DFT results

We ran HSE06 on monoclinic ZrTi2Pt2NiGe3 in #8 and found that its mean bond length at the Ti site for 10-fold coordination is 2.780 Å and its mean bond length at the Zr site for 10-fold coordination is 2.834 Å.